Computed values

[r²SCAN shifted to the HSE06 gap] HfTiO4 [P1]: photon energy hν at the 1 per micron onset of direct absorption = 4.69 eV, computed absorption edge offset above Eg = 0.06 eV, photon energy hν at the 10 per micron onset of direct absorption = 5.03 eV, optical absorption coefficient for vertical transitions at a wavelength of 589 nm = 0.00 per μm, η_max of an ideal 0.5 μm thick solar cell (direct transitions only) = 0.0 %
[r²SCAN shifted to the HSE06 gap] LiSn(PO4)(OH) [P-1]: photon energy hν at the 1 per micron onset of direct absorption = 4.17 eV, computed absorption edge offset above Eg = 0.24 eV, photon energy hν at the 10 per micron onset of direct absorption = 4.23 eV, optical absorption coefficient for vertical transitions at a wavelength of 589 nm = 0.00 per μm, η_max of an ideal 0.5 μm thick solar cell (direct transitions only) = 0.0 %
[r²SCAN+rVV10 shifted to the HSE06 gap] C12H17N4O6P [Pmn21]: photon energy hν at the 1 per micron onset of direct absorption = 4.45 eV, computed absorption edge offset above Eg = 0.36 eV, photon energy hν at the 10 per micron onset of direct absorption = 4.72 eV, optical absorption coefficient for vertical transitions at a wavelength of 589 nm = 0.00 per μm, η_max of an ideal 0.5 μm thick solar cell (direct transitions only) = 0.0 %
[r²SCAN+rVV10 shifted to the HSE06 gap] LiRhCl4 [P2/m]: photon energy hν at the 1 per micron onset of direct absorption = 3.09 eV, computed absorption edge offset above Eg = 0.36 eV, photon energy hν at the 10 per micron onset of direct absorption = 3.30 eV, optical absorption coefficient for vertical transitions at a wavelength of 589 nm = 0.00 per μm, η_max of an ideal 0.5 μm thick solar cell (direct transitions only) = 3.1 %
[r²SCAN shifted to the HSE06 gap] Sm3SbO7 [Cmcm] (remark: 4f levels left out): photon energy hν at the 1 per micron onset of direct absorption = 5.09 eV, computed absorption edge offset above Eg = 0.54 eV, photon energy hν at the 10 per micron onset of direct absorption = 5.82 eV, optical absorption coefficient for vertical transitions at a wavelength of 589 nm = 0.00 per μm, η_max of an ideal 0.5 μm thick solar cell (direct transitions only) = 0.0 %
[r²SCAN shifted to the HSE06 gap] Tm2Cu(SO4)2(TeO3)2 [P-1] (remark: 4f levels left out): photon energy hν at the 1 per micron onset of direct absorption = 4.71 eV, computed absorption edge offset above Eg = 0.38 eV, photon energy hν at the 10 per micron onset of direct absorption = 6.58 eV, optical absorption coefficient for vertical transitions at a wavelength of 589 nm = 0.00 per μm, η_max of an ideal 0.5 μm thick solar cell (direct transitions only) = 0.0 %
[r²SCAN shifted to the HSE06 gap] samarium formate (Sm(HCO2)3) [R3m] (remark: 4f levels left out): photon energy hν at the 1 per micron onset of direct absorption = 6.18 eV, computed absorption edge offset above Eg = 0.21 eV, photon energy hν at the 10 per micron onset of direct absorption = 7.04 eV, optical absorption coefficient for vertical transitions at a wavelength of 589 nm = 0.00 per μm, η_max of an ideal 0.5 μm thick solar cell (direct transitions only) = 0.0 %
[r²SCAN+rVV10 shifted to the HSE06 gap] C12H12CuN10O2 [P21/c]: photon energy hν at the 1 per micron onset of direct absorption = 5.04 eV, computed absorption edge offset above Eg = 0.95 eV, photon energy hν at the 10 per micron onset of direct absorption = 5.97 eV, optical absorption coefficient for vertical transitions at a wavelength of 589 nm = 0.00 per μm, η_max of an ideal 0.5 μm thick solar cell (direct transitions only) = 0.0 %